Computed values

As1 Au1 Ca1 in No. 194, temperature: 300, doping: 20 / scattering in proportion to the density of states in r2SCAN with spin-orbit coupling / Seebeck coefficient at room temperature and an electron concentration of 10²⁰ cm⁻³ with a scattering rate proportional to the density of states -14 uV/K / thermoelectric power for 10²⁰ holes/cm³ at room temperature in the DOS scattering model 12 uV/K
Cs1 F6 Hf1 Na1 in No. 216 / r2SCAN, of the electrons alone, at long wavelengths / birefringence Δn 0.000 / n 1.420
ordered Na0.5Li0.5TaO2 in No. 160 / r2SCAN, for one domain at 0 K / abs(d33) 0.3 pC/N
MgPd2Zn in P4/mmm / phonons alone in PBEsol, at 300 K / electron MFP at room temperature 30.3 nm
Hg1 K2 O2 in No. 139, carriers: holes / PBEsol, with HSE06's band energies / hole mobility μh along the most favorable axis, calculated with full matrix elements 2 cm2/V·s / ab-plane hole mobility μh for tetragonal, trigonal or hexagonal symmetry 2 cm2/V·s / c-axis hole mobility (tetragonal, trigonal or hexagonal crystal) 0 cm2/V·s / hole weighted mobility μw (mobility × DOS mass^(3/2)) 15 cm2/V·s / τm (holes) 4 fs / absolute value of the Seebeck coefficient S at p = 10¹⁸ cm⁻³ (p-type, same model) 650 uV/K
Li2CrO3 in Immm / r2SCAN+U / ΔHf -2.2 eV per atom
KGdIrH6 in F-43m / DFT-r2SCAN / ρ 6.41 g/cm3 / E_hull (compound itself excluded from the hull) 76 meV atom⁻¹ / atomization energy per atom 3.37 eV per atom / DOS at the Fermi level 0.36 per eV per atom
B6 Ba3 F2 O11 in No. 4 / DFT-r2SCAN / high-frequency dielectric constant 2.75 / lowest optical phonon frequency at Γ 39 cm-1 / highest phonon frequency at Γ with the non-analytical term correction 1411 cm-1